Calculated properties

When a 2D form of Sb2SSeTe is calculated with PBE+D3(BJ) (remark: doubtful), the E_vac − E_CBM is 3.9 eV.

We ran PBE on a sheet of CdGeI6 (+1.6% biaxial strain in its plane) and found that its E_vac − E_CBM is 5.7 eV.

When a sheet of BiSbSe2Te (+2% uniaxial strain along a shortest lattice vector) is calculated with RPBE, the E_vac − E_CBM is 4.4 eV.

When a 2D form of molybdenum(VI) oxide (+0.75% biaxial strain in its plane) is calculated with rSCAN, the E_vac − E_CBM is 6.9 eV.

We ran HSE06@PBE on a 2D form of ordered Sb2Se1.5Te1.5 (+2.25% uniaxial strain along a shortest lattice vector) and found that its E_vac − E_CBM is 4.6 eV.

When a 2D form of BiSbS3 (+6% biaxial strain in its plane) is calculated with PBE (remark: doubtful), the E_vac − E_CBM is 5.9 eV.

When a sheet of GaTe (+1.5% uniaxial strain along a shortest lattice vector, other dimensions held) is calculated with PBEsol, the E_vac − E_CBM is 3.9 eV.

We ran PBEsol+D3 on a sheet of Sb2Se3 (+1% biaxial strain in its plane) and found that its E_vac − E_CBM is 4.4 eV.

When a sheet of Pb2SSe (+2% biaxial strain in its plane) is calculated with HSE06 (remark: doubtful), the E_vac − E_CBM is 2.9 eV.

When a sheet of BiSbSeTe2 (+3.2% uniaxial strain in its plane, at right angles to a shortest lattice vector) is calculated with RPBE+D3 (remark: doubtful), the E_vac − E_CBM is 4.6 eV.

When a sheet of TeI (-0.75% biaxial strain in its plane) is calculated with WC, the E_vac − E_CBM is 4.6 eV.

When a 2D form of ordered GeS0.25Se0.25Te0.5 (+3.2% biaxial strain in its plane) is calculated with rev-vdW-DF2, the E_vac − E_CBM is 4.1 eV.

We ran HSEsol on a 2D form of bismuth(III) sulfide (on the lattice of Bi2Se3) and found that its E_vac − E_CBM is 5.7 eV.

When a 2D form of tungsten dioxide is calculated with PBE0@PBE, the E_vac − E_CBM is 4.2 eV.

When a sheet of Ga3Te2Se is calculated with PBE (remark: doubtful), the E_vac − E_CBM is 3.8 eV.

We ran PBE on a 2D form of gallium selenide and found that its E_vac − E_CBM is 4.0 eV.

We ran HSE06 on a 2D form of ScSb3Se2Te4 (+1.2% uniaxial strain in its plane, at right angles to a shortest lattice vector) (remark: doubtful) and found that its E_vac − E_CBM is 4.0 eV.

When a 2D form of BiSbTe3 (+1.5% biaxial strain in its plane) is calculated with PBE+D3 (remark: doubtful), the E_vac − E_CBM is 3.8 eV.

When a 2D form of Si3C5 is calculated with HSE06@PBE (remark: doubtful), the E_vac − E_CBM is 3.8 eV.

When a 2D form of ordered Sb2S1.5Se0.5Te (+2% uniaxial strain along a shortest lattice vector) is calculated with PBEsol (remark: doubtful), the E_vac − E_CBM is 4.7 eV.

When a 2D form of Bi4OSe5 is calculated with r2SCAN (remark: doubtful), the E_vac − E_CBM is 4.7 eV.

When a sheet of SnSb2Te4 is calculated with PBE+SOC, the E_vac − E_CBM is 4.5 eV.

We ran PBEsol on a 2D form of ordered In0.5Ga0.5Te (remark: doubtful) and found that its E_vac − E_CBM is 3.9 eV.

When a sheet of InTe is calculated with LDA, the E_vac − E_CBM is 4.0 eV.